Calculated properties

PBEsol + Landauer transport run on O in the asymmetric (10 -9 -1 7)/(5 -11 6 7) boundary of a 22°-misoriented hcp Ru bicrystal, lowest-energy solute arrangement identified, 6.75 per nm² (remark: the same calculation in r2SCAN missed its lab check on pure metals' clean boundaries) finished: change in specific resistance relative to the clean grain boundary = 0.235 fΩ m², areal resistance = 0.903 fΩ m², average electron reflection coefficient, incident from the (10 -9 -1 7) grain = 58.3 %, average electron reflection coefficient, incident from the (5 -11 6 7) grain = 59.3 %, conductance per area from the Landauer formula = 0.6513 ×10¹⁵ S/m²
LAK + Landauer transport run on Zn at the Σ9 (221)[1-10] symmetric tilt grain boundary in fcc Cu, substitutional at Cu site, 1.3 solute atoms/nm² (remark: the same calculation in r2SCAN missed its lab check on pure metals' clean boundaries; may not be converged) finished: change in specific resistance relative to the clean grain boundary = -0.006 fΩ m², areal resistance = 0.249 fΩ m², mean reflection coefficient for electrons = 22.1 %, conductance per area from the Landauer formula = 0.8870 ×10¹⁵ S/m²
r2SCAN + Landauer transport run on interstitial oxygen impurity at a Σ5 [001](210) symmetric tilt boundary in RuAl (CsCl structure), 2.51 solutes per nm² of boundary (remark: this method missed its lab check on pure metals' clean boundaries; may not be converged) finished: change in specific resistance relative to the clean grain boundary = 0.27 fΩ m², areal resistance = 2.08 fΩ m², mean reflection coefficient for electrons = 73.5 %, conductance per area from the Landauer formula = 0.3542 ×10¹⁵ S/m²
LAK + Landauer transport run on Ru at the Σ3 (112)[1-10] CTB in BCC Mo, substitutional at Mo site, 2.74 solute atoms/nm² (remark: the same calculation in r2SCAN missed its lab check on pure metals' clean boundaries; may not be converged) finished: change in specific resistance relative to the clean grain boundary = 0.023 fΩ m², areal resistance = 0.699 fΩ m², mean reflection coefficient for electrons = 44.6 %, conductance per area from the Landauer formula = 0.6384 ×10¹⁵ S/m²
LAK + Landauer transport run on P_Ni defect at the Σ9 (221)[1-10] symmetric tilt GB in CsCl-type NiAl, 4.06 solutes per nm² of boundary (remark: the same calculation in r2SCAN missed its lab check on pure metals' clean boundaries; a lower structure may exist; may not be converged) finished: change in specific resistance relative to the clean grain boundary = 0.15 fΩ m², areal resistance = 1.32 fΩ m², mean reflection coefficient for electrons = 58.4 %, conductance per area from the Landauer formula = 0.4406 ×10¹⁵ S/m²